DFT results

α-cristobalite SiO₂(101) slab bearing 4.9 single silanols (≡Si-OH) per square nanometer of surface, band of the O-H stretch of weakly hydrogen-bonded OH bonded to Si (the higher in wavenumber of 2 such; 3 modes per cell) at the reacting site before the step O-H* + Hf(OiPr)4 → O-Hf(OiPr)3* + iPrOH, 1.6 nm² cell
functional: r2SCAN+rVV10
remark: such values missed their lab check in r2SCAN+rVV10
mean harmonic wavenumber weighted by IR intensity: 3773 cm-1
harmonic vibrational frequency upon H-to-D isotopic substitution: 2747 cm-1